First-principles data

scalar-relativistic r2SCAN run on isolated neutral Rb–Te atom pair, energies in the center-of-mass system, collision at zero impact parameter, lowest state found (remark: not checked against measurements) finished: distance of closest approach (at 1000 eV) = 0.695 Å, distance of closest approach (at 3000 eV) = 0.4874 Å
scalar-relativistic MP2 run on isolated neutral Sr–Ba atom pair, energies in the center-of-mass system, collision at zero impact parameter, lowest state found (remark: not checked against measurements) finished: distance of closest approach (at 1 eV) = 3.386 Å, distance of closest approach (at 10 eV) = 2.039 Å, distance of closest approach (at 30 eV) = 1.670 Å, distance of closest approach (at 100 eV) = 1.296 Å, distance of closest approach (at 300 eV) = 0.981 Å, distance of closest approach (at 1000 eV) = 0.706 Å
scalar-relativistic PBE0 run on isolated neutral Te–W atom pair, energies in the center-of-mass system, collision at zero impact parameter, lowest state found (remark: not checked against measurements) finished: distance of closest approach (at 300 eV) = 1.000 Å, distance of closest approach (at 1000 eV) = 0.747 Å, distance of closest approach (at 3000 eV) = 0.551 Å
scalar-relativistic MP2 run on isolated neutral Se–Lu atom pair, energies in the center-of-mass system, collision at zero impact parameter, lowest state found (remark: not checked against measurements) finished: distance of closest approach (at 1 eV) = 1.829 Å, distance of closest approach (at 3 eV) = 1.768 Å, distance of closest approach (at 10 eV) = 1.625 Å, distance of closest approach (at 30 eV) = 1.416 Å, distance of closest approach (at 100 eV) = 1.143 Å, distance of closest approach (at 300 eV) = 0.902 Å
scalar-relativistic r2SCAN run on isolated neutral H–Os atom pair, energies in the center-of-mass system, collision at zero impact parameter, lowest state found (remark: not checked against measurements; lacks spin-orbit coupling, which matters here) finished: distance of closest approach (at 1 eV) = 1.139 Å, distance of closest approach (at 3 eV) = 1.072 Å, distance of closest approach (at 10 eV) = 0.933 Å, distance of closest approach (at 30 eV) = 0.755 Å, distance of closest approach (at 100 eV) = 0.545 Å
scalar-relativistic MP2 run on isolated neutral Co–Zn atom pair, energies in the center-of-mass system, collision at zero impact parameter, lowest state found (remark: not checked against measurements) finished: distance of closest approach (at 1 eV) = 1.890 Å, distance of closest approach (at 3 eV) = 1.721 Å, distance of closest approach (at 10 eV) = 1.482 Å, distance of closest approach (at 100 eV) = 0.975 Å, distance of closest approach (at 300 eV) = 0.754 Å
scalar-relativistic Hartree-Fock run on isolated neutral Co–Os atom pair, energies in the center-of-mass system, collision at zero impact parameter, lowest state found (remark: not checked against measurements; lacks spin-orbit coupling, which matters here) finished: distance of closest approach (at 3 eV) = 1.919 Å, distance of closest approach (at 10 eV) = 1.651 Å, distance of closest approach (at 30 eV) = 1.344 Å, distance of closest approach (at 100 eV) = 1.070 Å
scalar-relativistic CCSD(T) run on isolated neutral P–Mo atom pair, energies in the center-of-mass system, collision at zero impact parameter, lowest state found (remark: not checked against measurements) finished: distance of closest approach (at 1 eV) = 1.688 Å, distance of closest approach (at 3 eV) = 1.624 Å, distance of closest approach (at 10 eV) = 1.480 Å, distance of closest approach (at 30 eV) = 1.279 Å, distance of closest approach (at 300 eV) = 0.775 Å, distance of closest approach (at 1000 eV) = 0.529 Å
scalar-relativistic LDA run on isolated neutral Kr–Au atom pair, energies in the center-of-mass system, collision at zero impact parameter, lowest state found (remark: not checked against measurements) finished: distance of closest approach (at 1 eV) = 2.130 Å, distance of closest approach (at 3 eV) = 1.947 Å, distance of closest approach (at 10 eV) = 1.705 Å, distance of closest approach (at 30 eV) = 1.463 Å, distance of closest approach (at 100 eV) = 1.188 Å, distance of closest approach (at 300 eV) = 0.950 Å
scalar-relativistic PBE0 run on isolated neutral H–Fe atom pair, energies in the center-of-mass system, collision at zero impact parameter, lowest state found (remark: not checked against measurements) finished: distance of closest approach (at 1 eV) = 1.063 Å, distance of closest approach (at 3 eV) = 0.974 Å, distance of closest approach (at 10 eV) = 0.807 Å, distance of closest approach (at 30 eV) = 0.618 Å, distance of closest approach (at 100 eV) = 0.4265 Å, distance of closest approach (at 300 eV) = 0.2821 Å
scalar-relativistic CCSD(T) run on isolated neutral C–S atom pair, energies in the center-of-mass system, collision at zero impact parameter, lowest state found (remark: not checked against measurements) finished: distance of closest approach (at 1 eV) = 1.157 Å, distance of closest approach (at 3 eV) = 1.127 Å, distance of closest approach (at 10 eV) = 1.051 Å, distance of closest approach (at 30 eV) = 0.923 Å, distance of closest approach (at 100 eV) = 0.713 Å, distance of closest approach (at 300 eV) = 0.4832 Å
scalar-relativistic CCSD(T) run on isolated neutral N–Pd atom pair, energies in the center-of-mass system, collision at zero impact parameter, lowest state found (remark: not checked against measurements) finished: distance of closest approach (at 1000 eV) = 0.4309 Å, distance of closest approach (at 3000 eV) = 0.2793 Å